First-principles data

compound; space group; case; method; remark; highest zone-center phonon frequency [cm⁻¹]
Zn3Pd2Ti; P4mm; -; r2SCAN meta-GGA; without LO-TO splitting; 246
D022 VAl3; I4/mmm; +0.5% biaxial strain in the (110) plane; HISS; without LO-TO splitting; 413
PtHf3Se8; P-3m1; -0.8% (0001) biaxial strain; HSE06+D3(BJ); without LO-TO splitting; 252
Na4SSe; R-3m; -; DFT (PBEsol); without LO-TO splitting; 210
Hf4N4At3Br; Fmm2; -; r2SCAN+D3(BJ); without LO-TO splitting; 782
TiAg2Cs2S4; C222; -; HSE06 hybrid DFT; without LO-TO splitting; 418
TiScO; P4/nmm; -; HSE06 hybrid DFT; without LO-TO splitting; 431
CuAu; Pm-3m; -; DFT (PBEsol); without LO-TO splitting; 188
ThAg2Rb2O4; C2/m; -; r2SCAN meta-GGA; without LO-TO splitting; 624
HgCd5S4Se2; P3m1; -; Stillinger-Weber (force field); without LO-TO splitting; 372
Cd4MgS4Te; I-4m2; -; DFT (PBEsol); without LO-TO splitting; 335
SnInSb; P6_3mc; uniaxial [0001] strain of -2.4%; PET-OMAD-S (machine-learned potential); without LO-TO splitting; 129